| Formula | Symmetry | System | Theory | Energy of formation [eV/atom] | experiment |
|---|---|---|---|---|---|
| Ru3Pt | R-3m | - | r2SCAN | 0.0 | - |
| Ca2SnS4 | Pnma | - | r2SCAN | -1.6 | - |
| ReO | P-3m1 | no spin | r2SCAN | -1.1 | - |
| Bi₄PdO₅(SO₄)₂ | P4̄ | - | r2SCAN | -1.2 | - |
| NaMn₁₁Ge₁₁O₃₃(CO₃) | P1 | - | HSE06 | -1.8 | - |
| CaTi2O4 | Cmcm | - | r2SCAN | -3.2 | - |
| L10 NiPt | P4/mmm | - | OFR2 | -0.1 | Pt0.5Ni0.5 (alloy, Fm-3m): formation enthalpy -9.264 kJ/mol (298 K, solid solution, from solid Pt and Ni) |
| Bi₂Th₂O₇ | Fd3̄m | - | r2SCAN | -2.7 | - |
| W₃TeS₅ | P31m | - | r2SCAN | -0.7 | - |
| K₂Pb₂(SO₄)₃ | I2₁3 | - | r2SCAN | -1.7 | - |
| Co7CrAs16O48 | C2/m | - | r2SCAN+U | -1.5 | - |
| KSi₁₈C₁₈H₁₂Br | P312 | - | r2SCAN | -0.3 | - |